Calculated properties

SevenNet-l3i5 (machine-learned potential) run on In3Au6BiSb2 (Cm) finished: compression modulus = 71 GPa